Simulation summary

compound & space group & functional & result & experimental value \\
\hline
Na5AgAs2 & R-3m, #166 & r2SCAN & mass per unit volume 3.29 g cm⁻³; energy relative to the most stable decomposition products 25 meV atom⁻¹; E_coh 2.24 eV per atom & - \\
YScCu2Ga & P42/mnm, #136 & r2SCAN & mass per unit volume 5.99 g cm⁻³; energy relative to the most stable decomposition products 84 meV atom⁻¹; E_coh 4.12 eV per atom; density of states at the Fermi energy 0.75 per eV per atom & - \\
PrBi2O4I & P4/mmm, #123 & PBE & mass per unit volume 7.80 g cm⁻³; energy relative to the most stable decomposition products -67 meV atom⁻¹ & - \\
BaAlNpN3 & Cmcm & r2SCAN & mass per unit volume 7.11 g cm⁻³; energy relative to the most stable decomposition products 95 meV atom⁻¹; E_coh 5.35 eV per atom & - \\
RbAgI3 & P21/c, #14 & r2SCAN & mass per unit volume 4.73 g cm⁻³; energy relative to the most stable decomposition products 32 meV atom⁻¹; E_coh 2.28 eV per atom; density of states at the Fermi energy 0.07 per eV per atom & - \\
B-tantalum pentoxide & - & r²SCAN+U & mass per unit volume 8.75 g cm⁻³ & Ta2O5 (α, tetragonal): density = 8.53 g/cm³ (X-ray) \\
AgInTe & Pnma, #62 & r²SCAN+rVV10 & mass per unit volume 7.14 g cm⁻³; E_coh 2.90 eV per atom; density of states at the Fermi energy 0.007 per eV per atom & - \\
Cs2Sn2S5 & C2/c, #15 & r²SCAN+rVV10 & mass per unit volume 3.99 g cm⁻³; energy relative to the most stable decomposition products 23 meV atom⁻¹; E_coh 3.58 eV per atom & - \\
K3NiSbO5 & C2/m, #12 & r2SCAN & mass per unit volume 4.54 g cm⁻³; energy relative to the most stable decomposition products 92 meV atom⁻¹; E_coh 3.93 eV per atom & - \\
AlSiP & Pnma & LAK & mass per unit volume 2.28 g cm⁻³; energy relative to the most stable decomposition products 122 meV atom⁻¹ & - \\
Co3Pd & P63/mmc, #194 & r2SCAN & mass per unit volume 9.89 g cm⁻³; energy relative to the most stable decomposition products 24 meV atom⁻¹; E_coh 4.56 eV per atom; density of states at the Fermi energy 0.44 per eV per atom & - \\
dolomite CaMg(CO3)2 & R-3 & r2SCAN & mass per unit volume 2.88 g cm⁻³; energy relative to the most stable decomposition products -6 meV atom⁻¹; E_coh 5.93 eV per atom & density = 2.872 g/cm³ \\
rhombohedral iron(III) fluoride & - & r²SCAN+U+rVV10 & mass per unit volume 3.87 g cm⁻³ & density = 3.52 g/cm³ (D0_12) \\
AgCr3O8 & C2/m, #12 & r²SCAN+U & mass per unit volume 4.07 g cm⁻³; energy relative to the most stable decomposition products -17 meV atom⁻¹ & - \\
Ba2LuNbO6 & I4/m & r2SCAN & mass per unit volume 7.19 g cm⁻³; energy relative to the most stable decomposition products -85 meV atom⁻¹; E_coh 6.60 eV per atom & - \\
ScBeC2 & Amm2, #38 & r2SCAN & mass per unit volume 3.32 g cm⁻³; energy relative to the most stable decomposition products 217 meV atom⁻¹; E_coh 5.99 eV per atom; density of states at the Fermi energy 0.40 per eV per atom & - \\
RbKFe4S6 & Amm2, #38 & r2SCAN & mass per unit volume 3.16 g cm⁻³; energy relative to the most stable decomposition products 0 meV atom⁻¹; E_coh 4.08 eV per atom & - \\
cesium hexabromotungstate(IV) & Fm-3m, #225 & r²SCAN+rVV10 & mass per unit volume 5.10 g cm⁻³; energy relative to the most stable decomposition products -57 meV atom⁻¹; E_coh 3.41 eV per atom & - \\
CrVTeBr3 & Ima2, #46 & r²SCAN+U+rVV10 & mass per unit volume 4.90 g cm⁻³; density of states at the Fermi energy 0.212 per eV per atom & - \\
Ni2Mn3V3O12 & R3, #146 & r²SCAN+rVV10 & mass per unit volume 5.32 g cm⁻³; energy relative to the most stable decomposition products 39 meV atom⁻¹; E_coh 5.63 eV per atom; density of states at the Fermi energy 0.34 per eV per atom & - \\
Li2MnVF6 & R3, #146 & r²SCAN+U & mass per unit volume 3.55 g cm⁻³ & - \\
MgZnSb & Pnma, #62 & PBE & mass per unit volume 5.15 g cm⁻³; energy relative to the most stable decomposition products 98 meV atom⁻¹; E_coh 1.89 eV per atom; density of states at the Fermi energy 0.23 per eV per atom & - \\
Ba2P & Fd-3m & r²SCAN+rVV10 & mass per unit volume 3.46 g cm⁻³; energy relative to the most stable decomposition products 41 meV atom⁻¹; E_coh 3.68 eV per atom; density of states at the Fermi energy 0.41 per eV per atom & - \\
BaSrOTe & P4/nmm, #129 & r²SCAN+rVV10 & mass per unit volume 5.24 g cm⁻³; energy relative to the most stable decomposition products 46 meV atom⁻¹; E_coh 4.91 eV per atom & - \\
YNp2CN2 & P4/nmm, #129 & r2SCAN & mass per unit volume 10.82 g cm⁻³; E_coh 6.24 eV per atom; density of states at the Fermi energy 0.49 per eV per atom & - \\
SrCuTeF & P4/nmm & r²SCAN+rVV10 & mass per unit volume 6.09 g cm⁻³; energy relative to the most stable decomposition products 3 meV atom⁻¹; E_coh 4.50 eV per atom & - \\
CrSi2O6 & P42/mnm, #136 & r²SCAN+U & mass per unit volume 4.52 g cm⁻³; energy relative to the most stable decomposition products 140 meV atom⁻¹ & - \\
GeCH6 & R3, #146 & r²SCAN+D4 & mass per unit volume 1.64 g cm⁻³; energy relative to the most stable decomposition products 122 meV atom⁻¹ & - \\
Hg3TeI & C2/m & rev-vdW-DF2 & mass per unit volume 8.37 g cm⁻³ & - \\
orthorhombic CuGeO3 & Pmma & rev-vdW-DF2 & mass per unit volume 4.96 g cm⁻³; energy relative to the most stable decomposition products 68 meV atom⁻¹ & density = 5.11 g/cm³ \\
LaWRu4Ge3 & I4mm, #107 & r2SCAN & mass per unit volume 10.41 g cm⁻³; energy relative to the most stable decomposition products 20 meV atom⁻¹; E_coh 5.87 eV per atom; density of states at the Fermi energy 0.41 per eV per atom & - \\
Y2PtSn & Pmn21, #31 & r2SCAN & mass per unit volume 8.15 g cm⁻³; energy relative to the most stable decomposition products 29 meV atom⁻¹; E_coh 5.39 eV per atom; density of states at the Fermi energy 0.19 per eV per atom & - \\